Q: What does r²SCAN give for Li2PrAlO4 (I-42m)?
A: The bulk modulus is 129 GPa.

Q: What does r²SCAN give for LuZn8Co15S32 (R3m)?
A: The bulk modulus is 111 GPa.

Task: estimate the r2SCAN+rVV10 result for K2Li3Ba2Al3As6 (P-4m2).
Answer: bulk modulus 43 GPa

Q: What does r²SCAN give for ScO2 (C2/m)?
A: The bulk modulus is 191 GPa.

Task: estimate the r2SCAN+rVV10 result for Ba3AsCl3 (Pm-3m).
Answer: bulk modulus 31 GPa

Task: estimate the r2SCAN+rVV10 result for Sc4Zr9S24 (C2/m).
Answer: bulk modulus 40 GPa

Task: estimate the r²SCAN result for Gd2NH3 (Pn-3m).
Answer: bulk modulus 100 GPa

Task: estimate the r²SCAN result for Sr2Ta2O7 (Cmcm).
Answer: bulk modulus 141 GPa

Q: What does r2SCAN+rVV10 give for K2Sc6Te9 (P-62m)?
A: The bulk modulus is 34 GPa.

Task: estimate the r²SCAN result for Mn2GaB2 (Cmmm).
Answer: bulk modulus 137 GPa

Task: estimate the r²SCAN result for Ba4Mg(CN2)4F2 (P21/c).
Answer: bulk modulus 68 GPa

Task: estimate the r2SCAN+rVV10 result for BiIn3Te4 (I4/mmm).
Answer: bulk modulus 47 GPa